DFT results

PtAg5 (Cm)
functional: r2SCAN
imaginary part of the interband dielectric function at 0.5 eV: 64
imaginary part of the interband dielectric function at 0.75 eV: 23
imaginary part of the interband dielectric function at 1 eV: 14
imaginary part of the interband dielectric function at 1.25 eV: 12
imaginary part of the interband dielectric function at 1.5 eV: 13
imaginary part of the interband dielectric function at 2 eV: 12

Sc3TaCo4 (Pmmm)
functional: r2SCAN
avg. Bader charge (Sc): 1.45 e
avg. Bader charge (Ta): 0.88 e
avg. Bader charge (Co): -1.31 e

Cs2SrCoF6 (Fm-3m)
functional: r2SCAN+U
separation of the two highest valence bands in the VBM spin channel: 0.00 eV
magnitude of the VBM offset between spin channels: 0.86 eV

ZrNbIr6 (P4/mmm)
functional: r2SCAN
compression modulus: 313 GPa